{"compound": "NiCuZnAl", "space_group": "P4mm", "system": "on the lattice of PdCuZnAl", "method": "DFT (r2SCAN)", "resistivity times mean free path, ρλ (in the basal plane) [10⁻¹⁶ Ω m²]": 8.152, "resistivity times mean free path, ρλ (along c) [10⁻¹⁶ Ω m²]": 8.810}
{"compound": "V2WTa2", "space_group": "R-3m, rhombohedral", "method": "DFT (PBEsol)", "resistivity times mean free path, ρλ (in the basal plane) [10⁻¹⁶ Ω m²]": 4.810, "resistivity times mean free path, ρλ (along c) [10⁻¹⁶ Ω m²]": 5.247, "Poisson's ratio (Hill average)": 0.380, "longitudinal speed of sound in a polycrystal [km/s]": 4.609, "transverse speed of sound in a polycrystal [km/s]": 2.029, "elastic Debye temperature [K]": 274.5}
{"compound": "BaAgSn", "space_group": "P-6m2", "method": "DFT (r2SCAN)", "resistivity times mean free path, ρλ (in the basal plane) [10⁻¹⁶ Ω m²]": 38.90, "resistivity times mean free path, ρλ (along c) [10⁻¹⁶ Ω m²]": 14.49}
{"compound": "IrRh3", "space_group": "P4/mmm", "method": "DFT (PBEsol)", "resistivity times mean free path, ρλ (in the basal plane) [10⁻¹⁶ Ω m²]": 3.852, "resistivity times mean free path, ρλ (along c) [10⁻¹⁶ Ω m²]": 4.207}
{"compound": "Zr2SnN", "space_group": "R3m", "method": "DFT (r2SCAN)", "resistivity times mean free path, ρλ (in the basal plane) [10⁻¹⁶ Ω m²]": 10.60}
{"compound": "CaF2-type NiSi2", "system": "+3.6% biaxial strain in the (111) plane", "method": "DFT (PBEsol)", "resistivity times mean free path, ρλ (in the basal plane) [10⁻¹⁶ Ω m²]": 10.57, "resistivity times mean free path, ρλ (along c) [10⁻¹⁶ Ω m²]": 14.15, "energy relative to the unstrained cell [meV/atom]": 27.56, "mean in-plane stress, positive in tension [GPa]": 9.369}
{"compound": "Nb", "space_group": "Im-3m, cubic", "system": "+1% biaxial strain in the (001) plane", "method": "DFT (r2SCAN)", "resistivity times mean free path, ρλ (in the basal plane) [10⁻¹⁶ Ω m²]": 4.041, "resistivity times mean free path, ρλ (along c) [10⁻¹⁶ Ω m²]": 3.919, "energy relative to the unstrained cell [meV/atom]": 2.753, "mean in-plane stress, positive in tension [GPa]": 2.126}
{"compound": "LuTe", "space_group": "P4/nmm, tetragonal", "method": "DFT (r2SCAN)", "resistivity times mean free path, ρλ (in the basal plane) [10⁻¹⁶ Ω m²]": 15.73, "resistivity times mean free path, ρλ (along c) [10⁻¹⁶ Ω m²]": 45.32}